DFT results

- LiBiTi2O6 (P4/mmm): DFT-PBE Hill-averaged shear modulus G_H 74.32 GPa, isotropic Young's modulus in the Voigt–Reuss–Hill (VRH) scheme 195.7 GPa, C11 294.4 GPa, C12 99.57 GPa, C13 131.1 GPa
- MnNiF4 (Cmmm): CHGNet 0.3.0 (machine-learned potential) cell volume per atom 12.6 A^3/atom
- Ba3Sn2 (P4_32_12), -0.5% [001] uniaxial strain: DFT-PBEsol strain energy 0.183 meV/atom, uniaxial stress (+ tensile, − compressive) -0.253 GPa
- InGaSeTe (R3m), (0001)-plane biaxial strain: +1.5%: PBE+D3(BJ) lattice constant a 4.120 Å, cell length c 24.58 Å, ρ_calc 5.391 g/cc, avg. NN distance r_NN 2.657 Å, minimum distance from Se to its nearest neighbors 2.684 Å, longest Se bond length in the first coordination shell 2.684 Å
- ZrTa2C3 (Immm): MACE-MPA-0 (machine-learned potential) cell volume per atom 11.7 A^3/atom
- Ga3AlP3Sb (Pmm2), keeping the Ga3AlAs3Sb lattice: rSCAN hole effective mass (harmonic mean over directions) 0.174 m_0
- CuTe (Fm-3m): DFT (LDA) N(E) within ~0.2 eV of E_F 0.508 states/eV per atom, average v_F 9.453 10⁵ m/s, Hill-averaged shear modulus G_H 30.12 GPa, isotropic Young's modulus in the Voigt–Reuss–Hill (VRH) scheme 81.42 GPa, Poisson's ratio (Hill) 0.352, longitudinal wave velocity of the polycrystalline aggregate 4.028 km s⁻¹
- Ta3Nb4VN8 (Cm): DFT-PBEsol N(E) within ~0.4 eV of E_F 0.125 states/eV per atom